Simulation summary

When the Al_In–Mo_In pair in bixbyite In₂O₃ (space group Ia3̄, no. 206) (charge +1, spin 1, on the In site with 6 O at a mean 2.18 Å and the In site with 6 O at a mean 2.19 Å, about C1 symmetry, nucleus: In with 6 O at 2.13 to 2.28 Å, 3.31 Å from the atom with the most spin) is calculated with r2SCAN on HSE06 geometries (remark: the isotropic part lacks core polarization), the A_iso(¹¹⁵In) is 113 MHz and the anisotropic ¹¹⁵In hyperfine interaction constant b (A∥ = a + 2b) is 1.04 MHz.